Computed values

Within HSE06 (relaxed in HSE06), interstitial hydrogen in amorphous tin zinc oxide (Sn:Zn = 1:1) (averaged across sites) (remark: a learned potential made the glass; not checked against measurements; leaves out levels buried in the valence band, so may be too shallow; some of its traps are shallow in r2SCAN, and may ionise in a larger cell) is found to have a KS defect level (filled) relative to CBM, q = -1, hydroxyl configuration beside two trapped electrons of -1.05 eV.
Within HISS, an O vacancy holding one H in amorphous In-Y oxide (In:Y = 5:1) (mean over sites) (remark: a learned potential made the glass; not checked against measurements; leaves out levels buried in the valence band, so may be too shallow; some of its traps are shallow in r2SCAN, and may ionise in a larger cell) is found to have an occupied Kohn–Sham defect level relative to the CBM, q = -1 of -1.03 eV.
V_OH defect (one H inside an O vacancy) in a-In-Ga-Sn-O with In:Ga:Sn = 4:1:1 (averaged across sites) was studied in DFT-HSE06 (remark: a learned potential made the glass; not checked against measurements; leaves out levels buried in the valence band, so may be too shallow; some of its traps are shallow in r2SCAN, and may ionise in a larger cell), where its occupied Kohn–Sham defect level relative to the CBM, q = -1 equals -0.67 eV.
Within HSE06 (relaxed in HSE06), the V_O+H complex in a-InWO with In:W = 5:1 (averaged across sites) (remark: a learned potential made the glass; not checked against measurements; leaves out levels buried in the valence band, so may be too shallow; some of its traps are shallow in r2SCAN, and may ionise in a larger cell) is found to have an occupied Kohn–Sham defect level relative to the CBM, q = -1 of -1.32 eV.
Within HSE06 (relaxed in HSE06), the V_O+H complex in a-InSiO with In:Si = 5:1 (averaged across sites) (remark: a learned potential made the glass; not checked against measurements; leaves out levels buried in the valence band, so may be too shallow; some of its traps are shallow in r2SCAN, and may ionise in a larger cell) is found to have an occupied Kohn–Sham defect level relative to the CBM, q = -1 of -0.80 eV.